Computed values

With transition-state theory on HSE06-D3(BJ)//r2SCAN+rVV10, we obtain for bis(ethylcyclopentadienyl)ruthenium adsorbed on a full inhibitor layer of dichlorodimethylsilane (bound by SiMe2Cl2 + H* → SiC2H6Cl* + HCl; 2.8 per nm²) on OH-terminated amorphous SiO2 (4.1 OH nm⁻²) (1.45 nm² of surface per supercell) (remark: not checked against measurements; one patch of a glass that a learned potential made; the slab has a lower form; with estimated vibrations) a log10 k_des (k_des in s⁻¹) for desorption of the intact molecule at 150 °C of 11.4 and a log10 k_des (k_des in s⁻¹) for desorption of the intact molecule at 250 °C of 12.8. Calculations on bis(cyclopentadienyl)ruthenium adsorbed on a full inhibitor layer of butylphosphonic acid (bound by BuPO3H2 → PC4H10O3* + ½ H2; 5.4 per nm²), less one molecule per cell, on Cu (111), bare (1.48 nm² of surface per supercell) with transition-state theory on rev-vdW-DF2//r2SCAN+rVV10 (remark: not checked against measurements; the reference layer relaxed to a lower form; with estimated vibrations) yield a log10 k_des (k_des in s⁻¹) for desorption of the intact molecule at 150 °C of 12.6. Calculations on tetrakis(dimethylamido)hafnium adsorbed on a full inhibitor layer of 3-hexyne (bound by hexyne → C6H9* + ½ H2; 2.8 per nm²) on bare TiN(100) (1.78 nm² cell) with transition-state theory on optB88-vdW//r2SCAN+rVV10 (remark: not checked against measurements; its electronic state is in doubt; with estimated vibrations) yield a log10 k_des (k_des in s⁻¹) for desorption of the intact molecule at 150 °C of 9.4, a log10 k_des (k_des in s⁻¹) for desorption of the intact molecule at 250 °C of 11.3 and a log10 k_des (k_des in s⁻¹) for desorption of the intact molecule at 350 °C of 12.5. Calculations on (ethylcyclopentadienyl)(pyrrolyl)ruthenium adsorbed on a full inhibitor layer of (dimethylamino)trimethylsilane (bound by SiMe3(NMe2) → SiC5H14N* + ½ H2; 1.9 per nm²) on Ru (0001), bare (1.57 nm² of surface per supercell) with transition-state theory on rev-vdW-DF2//r2SCAN+rVV10 (remark: not checked against measurements; with estimated vibrations) yield a log10 k_des (k_des in s⁻¹) for desorption of the intact molecule at 150 °C of 12.2. With transition-state theory on rev-vdW-DF2//r2SCAN+rVV10, we obtain for H2 adsorbed on a full inhibitor layer of (dimethylamino)trimethylsilane (bound by SiMe3(NMe2) + H* → SiC3H9* + C2H7N; 2.0 per nm²) on beta-Si3N4 (0001) with 6.0 OH and 6.0 NH groups per nm² (1.50 nm² of surface per supercell) (remark: r2SCAN+rVV10 missed its lab check on layers' densities and losses; the slab has a lower form) a log10 k_des (k_des in s⁻¹) for desorption of the intact molecule at 150 °C of 12.3, a log10 k_des (k_des in s⁻¹) for desorption of the intact molecule at 250 °C of 12.2, a log10 k_des (k_des in s⁻¹) for desorption of the intact molecule at 350 °C of 12.1 and a log10 k_des (k_des in s⁻¹) for desorption of the intact molecule at 450 °C of 12.0. Calculations on dichlorobis(cyclopentadienyl)hafnium adsorbed on a full inhibitor layer of acetylacetone (enol) (bound by Hacac → C5H7O2* + ½ H2; 2.7 per nm²) on W (110), bare (1.48 nm² of surface per supercell) with transition-state theory on r2SCAN+rVV10 (remark: not checked against measurements; with estimated vibrations) yield a log10 k_des (k_des in s⁻¹) for desorption of the intact molecule at 150 °C of 12.6. With transition-state theory on ωB97M-V//r2SCAN+rVV10, we obtain for a full inhibitor layer of imidazole (bound by imidazole → imidazole*) on OH-terminated amorphous Al2O3 (7.2 OH nm⁻²) (1.11 nm² supercell, coverage of 1.8 molecules/nm²) (remark: r2SCAN+rVV10 missed its lab check on layers' densities and losses; one more molecule would fit; one patch of a glass that a learned potential made; the slab has a lower form) a log10 k_des (k_des in s⁻¹) for desorption of the intact molecule at 150 °C of 4.5, a log10 k_des (k_des in s⁻¹) for desorption of the intact molecule at 250 °C of 7.0, a log10 k_des (k_des in s⁻¹) for desorption of the intact molecule at 350 °C of 8.6 and a log10 k_des (k_des in s⁻¹) for desorption of the intact molecule at 450 °C of 9.8. Calculations on Si2H6 adsorbed on Cl-passivated Si(100)-2×1 with each dimer atom bonded to one Cl (1.18 nm² of surface per supercell) with transition-state theory on ωB97M-V//r2SCAN+rVV10 (remark: not checked against measurements; a lower, reacted state exists) yield a log10 k_des (k_des in s⁻¹) for desorption of the intact molecule at 150 °C of 12.8. With transition-state theory on rev-vdW-DF2//r2SCAN+rVV10, we obtain for bis(ethylcyclopentadienyl)ruthenium adsorbed on a full inhibitor layer of ethanol (bound by EtOH → C2H5O* + ½ H2; 5.9 per nm²), less one molecule per cell, on bare Mo(110) (1.54 nm² cell) (remark: not checked against measurements; the reference layer relaxed to a lower form; with estimated vibrations) a log10 k_des (k_des in s⁻¹) for desorption of the intact molecule at 150 °C of 12.6. Calculations on tetrakis(dimethylamido)hafnium adsorbed on a full inhibitor layer of butylphosphonic acid (bound by BuPO3H2 + OH* → PC4H10O3* + H2O; 4.7 per nm²) on OH-terminated amorphous Ta2O5 (4.7 OH nm⁻²) (1.27 nm² of surface per supercell) with transition-state theory on ωB97M-V//r2SCAN+rVV10 (remark: not checked against measurements; one patch of a glass that a learned potential made; the slab has a lower form; with estimated vibrations) yield a log10 k_des (k_des in s⁻¹) for desorption of the intact molecule at 150 °C of 10.5 and a log10 k_des (k_des in s⁻¹) for desorption of the intact molecule at 250 °C of 12.2. Calculations on BCl3 adsorbed on H-passivated Ge(100)-2×1 with each dimer atom bonded to one H (1.28 nm² of surface per supercell) with transition-state theory on optB88-vdW//r2SCAN+rVV10 (remark: not checked against measurements) yield a log10 k_des (k_des in s⁻¹) for desorption of the intact molecule at 150 °C of 12.8.